First-principles data

Sr2LaBiO6 (No. 148), on the lattice of Ca2LaBiO6 by HISS → calculated band gap 5.09 eV
Sr2Ni2Ru2Si3Ge (C2), +1.5% biaxial strain in the (001) plane, other dimensions held by HSE12s+SOC → average DOS within approximately ±0.2 eV of the Fermi level 0.245 states/eV per atom, strain energy per atom 5.012 meV per atom, mean in-plane stress σ∥ (positive = tensile) 2.927 GPa
W2Al (No. 164) by PBEsol → Debye temperature derived from elastic moduli 354.9 K
Cu2GaBSe4 (I-4) by LAK (remark: doubtful: it includes the strain energy of another functional's geometry) → formation energy from the elements -0.38 eV/atom
In7As2Sb5 (No. 160), -1.5% uniaxial strain along [11-20] by r2SCAN → lowest ω_opt(Γ) (< 0 if imaginary) 21.01 cm^-1
Sr2ZnGa3 (No. 8) by PBEsol → formation energy from the elements -0.46 eV/atom
Ca4BiS2I (No. 139) by HLE16 → electron band mass 0.44 m₀
Tl3AsSe3 (No. 160) by r2SCAN (remark: without LO-TO splitting) → highest-frequency Γ mode without LO–TO splitting 243 cm^-1
In2Al3As3P2 (R3m), +1% biaxial strain in the (0001) plane, other dimensions held by r2SCAN → εs 11.4
BaSrPt2Ge6 (No. 38) by SOGGA → average DOS within approximately ±0.2 eV of the Fermi level 0.317 states/eV per atom
Mg6Al2N (No. 225), on the lattice of Mg6In2N by HSEsol+SOC → calculated band gap 0.00 eV
Nb2FeNiSn2 (No. 122) by r2SCAN → crystal density 8.466 g/cm3, average distance from each atom to its closest neighbor 2.548 angstrom, lattice constant a 5.955 angstrom, length of lattice vector c 11.90 angstrom, average Fe-site bond length (8 nearest neighbors) 2.566 angstrom